Calculated properties

clean monoclinic HfO2(-111) slab, C atom (in C2H6N; bonded to 3 H and N; one of 2 alike) of the adsorbed product of the step Sn(NMe2)4 → Sn(NMe2)3* + NMe2*, adsorbed at a surface density of 0.76 × 10¹⁴ per cm² / r2SCAN ΔSCF on r2SCAN+rVV10 geometries (remark: not checked against measurements; the product may have lower forms) / core-level C 1s binding-energy shift (relative to C bonded to 3 H and N in gaseous Sn(NMe2)4): -0.99 eV / initial-state part of the C 1s shift (relative to C bonded to 3 H and N in gaseous Sn(NMe2)4): 0.10 eV / final-state (screening) part of the C 1s shift (relative to C bonded to 3 H and N in gaseous Sn(NMe2)4): -1.09 eV
Ru(0001) with a quarter monolayer of atomic oxygen adsorbed at hcp hollows in a (2×2) arrangement, C atom (bonded to O and Cr; one of 3 alike) of intact adsorbed Cr(CO)6, adsorbed at a surface density of 0.99 × 10¹⁴ per cm² / RPBE ΔSCF on r2SCAN+rVV10 geometries (remark: not checked against measurements; at best metastable, as a reacted form is lower) / core-level C 1s binding-energy shift (relative to C bonded to O and Cr in gaseous Cr(CO)6, after adding the adsorbate-free surface's work function): -2.14 eV
α-cristobalite SiO2(101) with 4.9 single silanols per nm², C atom (in C13H17Hf; bonded to 3 H and C; one of 2 alike) of the adsorbed product of the step O-H* + Hf(MeCp)2Me(OMe) → O-Hf(MeCp)2Me* + MeOH, coverage 0.61 per nm² / r2SCAN ΔSCF on r2SCAN+rVV10 geometries (remark: not checked against measurements; the product may have lower forms) / core-level C 1s binding-energy shift (relative to C bonded to 3 H and C in gaseous Hf(MeCp)2Me(OMe)): -0.32 eV / initial-state part of the C 1s shift (relative to C bonded to 3 H and C in gaseous Hf(MeCp)2Me(OMe)): 0.40 eV
amorphous Al2O3 with 7.2 OH per nm², C atom (bonded to 3 H and C; 5.3 Å above the adsorbate-free surface's top heavy atom; one of 3 alike) of intact adsorbed Zr(NEtMe)4, coverage 0.45 per nm² / PBEsol ΔSCF on r2SCAN+rVV10 geometries (remark: not checked against measurements; one small patch, and a learned potential made the glass; the surface is metastable, as it has a lower form; at best metastable, as a reacted form is lower; a bond of the surface opens) / core-level C 1s binding-energy shift (relative to C bonded to 3 H and C in gaseous Zr(NEtMe)4): 0.12 eV